## SnGeSi (P3m1), -2.4% uniaxial strain along [0001]
DFT (PBE) results
theoretical band gap: 0.00 eV

## ZnHgI4 (P-4m2), +2.4% biaxial strain in the (001) plane, other dimensions held
PBE+D3(BJ) results
lowest optical phonon at the zone centre (negative if imaginary): 16.95 cm⁻¹